DFT results

HfGeSiO6 (space group P2, #3); PBEsol; mean electron mass: 0.66 electron masses
ordered Hf0.2Zr0.8O2 (space group I4/m, #87); PBE; mean electron mass: 0.86 electron masses
NaLiAg2In4S8 (space group C2, #5), +3% (001) biaxial strain; r²SCAN; mean electron mass: 0.22 electron masses
WMoSSe3 (space group Pmn21), +1% biaxial strain in the (010) plane; GFN1-xTB (tight binding); mean electron mass: 0.79 electron masses
BaPbTi2O6 (space group P4/mmm, #123), using the BaPbSn2O6 cell parameters; r²SCAN (remark: doubtful); mean electron mass: 0.76 electron masses
ordered Al0.5Ga0.5As (space group P3m1, #156); RPBE; mean electron mass: 0.05 electron masses
Mo2SSe2Te (space group Pm, #6); r²SCAN+D3(BJ); mean electron mass: 0.78 electron masses
PbSnZr2O6 (space group R3m); PBEsol; mean electron mass: 0.38 electron masses
Ca2OI2 (space group Cmmm, #65); PBE; mean electron mass: 0.69 electron masses
Ge4SSeTe2 (space group Pm); rev-vdW-DF2; mean electron mass: 0.22 electron masses
Sc2GaAl2N5 (space group R3m, #160), using the In2GaAl2N5 cell parameters; PBEsol (remark: doubtful); mean electron mass: 0.26 electron masses
SnMgO2, two-dimensional structure, isotropic in-plane strain of -2%; r²SCAN; mean electron mass: 0.64 electron masses
CSi2O6 (space group C2, #5); LAK; mean electron mass: 0.50 electron masses
Y2InN3 (space group P-3m1, #164); PBE; mean electron mass: 0.43 electron masses
YLu2ScO6 (space group R3), +1% biaxial strain in the (11-20) plane; r²SCAN; mean electron mass: 0.53 electron masses
M'-type YTaO4, -2.4% (001) biaxial strain; PBEsol; mean electron mass: 1.79 electron masses
ordered Hf0.5Ti0.5I4 (space group P2, #3), -1% [100] uniaxial strain; PBE+D3(BJ) (remark: doubtful); mean electron mass: 2.21 electron masses
zincblende AlAs, under uniaxial strain of +1.5% in the [111] direction, other dimensions fixed; RPBE; mean electron mass: 0.33 electron masses [experiment: unstrained AlAs (zincblende, F-43m): electron mass = 0.35 m_e (X minimum)]
B6N5P (space group R32, #155); GLLB-SC (remark: doubtful); mean electron mass: 0.95 electron masses
HfNBr (space group R-3m, #166), using the HfNCl cell parameters; PBE+D3(BJ); mean electron mass: 0.91 electron masses
ZrTiO4 (space group I41/amd), +1.5% biaxial strain in the (100) plane; LDA; mean electron mass: 1.24 electron masses
WMo3S7Se (space group P3m1, #156), +1% (0001) biaxial strain; PBE+D3(BJ); mean electron mass: 0.65 electron masses
Si2GeO6 (space group C222), +2% biaxial strain in the (010) plane; mBJ; mean electron mass: 0.62 electron masses
ZrO2 (space group Pnma, #62); GLLB-SC; mean electron mass: 0.91 electron masses